Computed values

Within r2SCAN+rVV10, a surface Co atom (bonded to 9 Co, and to Cl and Ti of the adsorbate; 0.2 Å above the adsorbate-free surface's top heavy atom) beside the adsorbed product of the step TiCl4 → TiCl3* + Cl* on bare Co(0001) surface (adsorbed at a surface density of 1.19 × 10¹⁴ per cm²) (remark: the product may have lower forms) is found to have a smallest bond length d(Co–Co) of 2.45 angstrom, a Co-Co bond length (max) of 2.53 angstrom, a Co–Cl bond length to the adsorbate of 2.49 angstrom and a Co–Ti bond length to the adsorbate of 3.05 angstrom.